DFT results

Q: What does DD-RSH-CAM give for MgHgO2 (space group R-3m) (+2.4% uniaxial strain along [0001], other dimensions held)?
A: The calculated minimum direct energy gap is 4.307 eV.

Q: What does hybrid DFT (HSE06) give for LiHfIrGe (space group F-43m) (+4.5% shear strain between [001] and [110])?
A: The calculated minimum direct energy gap is 2.051 eV.

Task: estimate the hybrid DFT (HSE06) result for BeCdSe2 (space group C2).
Answer: calculated band-gap energy 2.50 eV

Q: What does TASK give for tetragonal Lu2PtO2 (space group I4/mmm) (remark: doubtful)?
A: The density of states within about 0.2 eV of the Fermi energy is 0.005 states/eV per atom.

Q: What does M06-SX give for orthorhombic AgTlTe (space group Cmcm)?
A: The calculated band-gap energy is 0.92 eV.

Task: estimate the DFT (LDA) result for monoclinic Na2Cu2SnTe4 (space group C2/m) (remark: doubtful: it includes the strain energy of another functional's geometry).
Answer: E_f -0.37 eV per atom

Task: estimate the revTPSS result for orthorhombic Rh3Al5 (space group Cmm2) (remark: doubtful: it includes the strain energy of another functional's geometry).
Answer: E_f -0.66 eV per atom

Task: estimate the PET-OMat-S (machine-learned potential) result for tetragonal TiAlSb (space group P4/nmm).
Answer: lowest optical phonon frequency at Γ (imaginary shown as negative) 85.16 cm^-1

Q: What does r²SCANh give for monoclinic ScAgS2 (space group C2)?
A: The calculated band-gap energy is 1.87 eV.

Task: estimate the DFT (PBEsol) result for Zr3MoSi2Ge2 (space group Pmm2).
Answer: E_f -0.47 eV per atom

Task: estimate the DFT (PBEsol) result for tetragonal Ti6AlSn (space group P4/mmm).
Answer: elastic stiffness c33 174.2 GPa, elastic stiffness c44 87.71 GPa, Poisson's ratio (Hill) 0.281, isotropic aggregate V_P 6.165 km/s, transverse wave speed c_T in a polycrystalline solid 3.403 km/s and Debye temperature from elastic constants 441.7 K

Q: What does hybrid DFT (HSE06) give for TiRhBi (space group F-43m)?
A: The E_f is -0.74 eV per atom.

Task: estimate the DFT (LDA) result for cubic RhPtSi (space group F-43m).
Answer: lowest optical phonon frequency at Γ (imaginary shown as negative) 218.1 cm^-1

Task: estimate the PBE0 result for orthorhombic Al2S3 (space group Imm2) (cell parameters taken from Al2Se3).
Answer: calculated minimum direct energy gap 3.986 eV
Measurements on unstrained Al2S3 (P61) find a band gap of 4.1 eV.

Q: What does PET-MAD-S 1.6+D3(BJ) (machine-learned potential) give for AsAt3 (space group R-3) (at 6 GPa)?
A: The volume is 32.6 Å^3/atom.

Q: What does DFT (LDA) give for tetragonal Ti2Mo2Rh (space group I4/mmm)?
A: The density of states within about 0.2 eV of the Fermi energy is 0.483 states/eV per atom.

Task: estimate the BEEF-vdW result for Al7P4Sb2As (space group P1) (remark: doubtful).
Answer: CBM effective mass 0.34 m0

Task: estimate the DFT (PBEsol) result for tetragonal MgS (space group P4_2/mnm).
Answer: bulk elastic modulus 52 GPa
When MgS (Fm-3m) is measured, the bulk modulus is 78.9 GPa.

Task: estimate the MACE-MPA-0 (machine-learned potential) result for monoclinic CsRbH2Se2 (space group Pm) (remark: doubtful: it relaxed to a cell whose proportions differ from the given one's by over 8%).
Answer: arithmetic mean of the Voigt and Reuss shear moduli 5.19 GPa, Young's modulus (Voigt–Reuss–Hill average) 13.67 GPa, Poisson's ratio (Hill) 0.316, isotropic aggregate V_P 2.409 km/s, transverse wave speed c_T in a polycrystalline solid 1.248 km/s and Debye temperature from elastic constants 131.8 K

Task: estimate the DFT (r2SCAN) result for tetragonal Ag2Cu2TiTe4 (space group I-42m).
Answer: E_f -0.36 eV per atom

Task: estimate the PBEsol+DMFT result for tetragonal NiSi2 (space group I4/mcm) (cell parameters taken from NiAl2).
Answer: calculated band-gap energy 0.00 eV

Task: estimate the HSEsol result for orthorhombic LaLuSe3 (space group Pnma) (remark: without LO-TO splitting).
Answer: highest optical phonon frequency at Γ 212 cm^-1

Task: estimate the MACE-MPA-0 (machine-learned potential) result for monoclinic Rb2HgBr3Cl (space group Cm) (remark: without LO-TO splitting).
Answer: highest optical phonon frequency at Γ 249 cm^-1

Task: estimate the BLYP result for rhombohedral Ir4P4Te3S (space group R3) (+1.5% (0001) biaxial strain).
Answer: calculated minimum direct energy gap 1.021 eV